Within r2SCAN + a Boltzmann size-effect model, Ru2Si (Pnma) ((011)-oriented single crystal, current direction [100], completely diffuse boundary scattering at the surfaces) (remark: not checked against measurements; its bulk resistivity comes from a calculation that missed its lab check) is found to have a square-wire resistivity at 295 K (5 nm wide) of 93.4 μΩ cm, a square-wire resistivity at 295 K (10 nm wide) of 74.7 μΩ cm and a square-wire resistivity at 295 K (20 nm wide) of 65.6 μΩ cm. Within ωB97M(2)//PBE0-D3(BJ), the gas-phase reaction GaF3 + H2S → GaF2(SH) + HF (remark: not checked against measurements) is found to have a reaction enthalpy at 298 K of -22.1 kJ/mol. Within PBE0-D3(BJ)//ωB97X-D3(BJ), the reaction Si(NCO)4(g) → Si(NCO)3(g) + NCO(g) (remark: not checked against measurements) is found to have a bond dissociation energy at 0 K of 5.19 eV. the dissociation of adsorbed Al(CH3CH(CH2)CH3)(Me-amd) into Al(CH3CH(CH2)CH3)* and Me-amd* on Al/Co-terminated CoAl(110) (Me-amd: N,N'-dimethylacetamidinate) was studied in RPBE//rev-vdW-DF2, where its activation barrier from the adsorbed reactant equals 0.35 eV. Within transition-state theory on rev-vdW-DF2//r2SCAN+rVV10, the reaction [C4H9S]* + Mo(cht)(CO)3 → [C4H9S]Mo(cht)(CO)2* + CO (Mo(cht)(CO)3 = tricarbonyl(cycloheptatriene)molybdenum) at a full inhibitor layer of butanethiol (bound by BuSH → C4H9S* + ½ H2; 5.9 per nm²) on Mo (110), bare (1.54 nm² supercell, gas pressure 10 Pa) (remark: not checked against measurements; a higher saddle may lie on the way; a spectator ligand has slipped on or left its metal; from a constrained structure, not a true saddle; the products lie above the transition state; with estimated vibrations) is found to have a Arrhenius activation energy of the reaction from the adsorbed state (250 °C) of 2.47 eV, a log10 of the rate constant of the reaction from the adsorbed state in s⁻¹ (250 °C) of -14.1 and a log10 of the reaction probability per collision (250 °C) of -29.7. A Zn atom (bonded to 4 O; 2.27 Å from the defect) at an O vacancy (charge +2; the missing O was bonded to 2 In and 1 Zn; nearest metals In at 2.2 Å, Zn at 2.3 Å, In at 2.4 Å, Ga at 3.2 Å and In at 3.5 Å) in reduced-density amorphous InGaZnO4 (ρ = 4.75 g cm⁻³) was studied in r2SCAN meta-GGA (remark: not checked against measurements; a learned potential made the glass; includes a lasting rearrangement of the glass; without the cell's charged background, about 0.2 eV higher per unit of positive charge; with the core hole its sign may differ), where its initial-state Zn 1s binding-energy shift (relative to its element's mean in the defect-free film) equals 0.72 eV and its initial-state Zn 1s binding-energy shift (relative to the same atom without the defect) equals 0.31 eV. rutile TiO2 with 1 Sc for Ti and 1 F for O in 8 formula units (lowest arrangement found, stress-free, space group Imm2, the ideal rutile cell's axes a ≤ b) was studied in DFT-LDA (remark: not checked against measurements), where its lattice constant a equals 4.574 Å, its lattice constant b equals 4.574 Å, its lattice constant c equals 2.962 Å, its volume per formula unit equals 30.98 Å³ and its largest deviation of a cell angle from 90° equals 1.1 degrees. the ionizing electron–WF3(OH) collision producing WF3 + OH⁺ + 2e in the gas phase was studied in ωB97M-V//ωB97X-D3(BJ) (remark: not checked against measurements; a ground state's spin is unsure), where its thermochemical threshold energy at 0 K equals 17.60 eV. *AlClI → *AlCl + *I on the Al/Rh-terminated RhAl(110) facet was studied in harmonic transition-state theory on rev-vdW-DF2 (remark: this method missed its lab check on barriers; DFT didn't follow the whole path), where its log10 of the backward rate constant in s⁻¹ (300 °C, per site at unit coverages) equals 6.4. Within GGA-PBEsol, a single Mo adatom on Ru(0001) with Cu in a quarter of its top layer (remark: the same calculation in r2SCAN+rVV10 missed its lab check on metal adatoms; the added element's arrangement is assumed) is found to have an adsorption energy from the free atom (negative if bound) of -6.262 eV. the reaction Ta((CH3)3CN)(N(CH3)2)3(NH2)* → Ta((CH3)3CN)(N(CH3)2)3(NH)* + H* on N-terminated ε-TaN(10-11) was studied in harmonic transition-state theory on rev-vdW-DF2 (remark: this method missed its lab check on barriers), where its log10 of the forward rate constant in s⁻¹ (200 °C) equals 6.7, its log10 of the forward rate constant in s⁻¹ (300 °C) equals 7.8, its log10 of the forward rate constant in s⁻¹ (400 °C) equals 8.6 and its log10 of the backward rate constant in s⁻¹ (300 °C, per site at unit coverages) equals -3.5. HfO2:Fe (Pca2₁, 12.5% cation-site substitution, 3.12% of O sites vacant for charge balance) (relaxed lattice parameters and positions (zero stress), one Hf28Fe4O62 SQS, no configurational averaging) was studied in HSE06 hybrid DFT (remark: not checked against measurements), where its Hill bulk modulus equals 183 GPa and its Hill shear modulus equals 90 GPa.